Simulation summary

We ran r2SCAN on r2SCAN+rVV10 geometries on an isolated slab with 8 metal-atom layers built from bulk P42/nmc HfO$_2$ in the (101) orientation (indexed on a 3.6 × 3.6 × 5.2 Å cell, with 4 H2O taken up on each face per 45 Å² cell) (remark: not checked against measurements) and found that its ΔE$_{bulk}$ of the parent phase relative to the m-phase (P21/c) is 147.5 meV per cation.

When a free-standing (011) slab of polar orthorhombic (Pca21) ZrO$_2$ with 12 cation layers (polar axis c, bare) is calculated with r2SCAN on r2SCAN+rVV10 geometries (remark: not checked against measurements), the ΔE$_{bulk}$ of the parent phase relative to the m-phase (P21/c) is 50.0 meV per cation.